| compound | system | theory | remark | result |
|---|---|---|---|---|
| SiO$_{2}$(101) surface in the α-cristobalite phase with a silanol number of 4.9 OH/nm² (single silanols) | etch step (*O)3HfF + H2O(g) → (*O)2HfF(OH)···*OH (H2O adding across the Hf-O back bond; Hf in place of the reacting Si atom), 1.63 nm² surface cell | rev-vdW-DF2//r2SCAN+rVV10 | not checked against measurements | adsorption energy before reaction (negative if bound) -1.02 eV; reaction energy (from the separated reactants to the product) -0.30 eV; reaction energy (from the separated reactants to the product, at the best site found) -0.71 eV |
| Si(100)-(2×1), with one H on each dimer atom | etch step (*Si)2(*SiH)SiF + HF(g) → (*Si)2SiF2 + *SiH2 (HF breaking the Si-Si dimer bond; doped with As; As in place of a subsurface Si, two bonds from the site), 1.18 nm² cell | r2SCAN+rVV10 | not checked against measurements; a state is metallic, and so sensitive to the k-mesh | adsorption energy before reaction (negative if bound) -0.39 eV |